GdAgSi (P-62m), (10-10) surface, 18.1 Å film by PBEsol => γ_surf 1.57 J m-2
hexagonal Co6ScGe6 (#191), (10-11)-oriented surface, 3.8 Å film by r²SCAN => γ_surf 1.54 J m-2
trigonal Cu6NiCo (#156), (11-20)-oriented surface, 6.2 Å film by PBEsol => γ_surf 2.12 J m-2
tetragonal Al3AgCo2 (#123), (110)-oriented surface, 10.0 Å film by r²SCAN (remark: doubtful: it includes the strain energy of another functional's geometry) => γ_surf 1.84 J m-2